Computed values

formula & symmetry & system & theory & result \\
\hline
CaZn3.7Pt1.3 & P6/mmm, No. 191 & disordered solid solution & DFT-r2SCAN & average NN distance d(Zn–Zn) 2.64 Å; average Zn–Pt bond length 2.61 Å; average NN distance d(Pt–Pt) 2.74 Å \\
Cu1.5Ag1.5PSe4 & Pmn2_1, No. 31 & disordered solid solution & DFT-r2SCAN & average Cu–Se bond length 2.43 Å; average Ag–Se bond length 2.64 Å \\